When the gas-phase oxidative addition of H₂O to Rh(Me-amd)(CO)₂ to give RhH(Me-amd)(OH)(CO)₂ (Me-amd: N,N'-dimethylacetamidinate) is calculated with ωB97X-D3(BJ), the Hirshfeld charge of Rh in the first reactant is 0.22 e, the O–H interatomic distance for the bond undergoing reaction in the second reactant is 0.96 angstrom, the O-H Mayer BO (reacting bond, reactant 2) is 1.00 and the Hirshfeld charge at the O center of the second reactant is -0.33 e. When the gas-phase oxidative addition RhCp + HBr → RhHCpBr is calculated with ωB97X-D3(BJ), the Hirshfeld charge of Rh in the first reactant is 0.23 e, the Br–H interatomic distance for the bond undergoing reaction in the second reactant is 1.42 angstrom, the Br-H Mayer BO (reacting bond, reactant 2) is 0.99 and the Hirshfeld charge at the Br center of the second reactant is -0.10 e.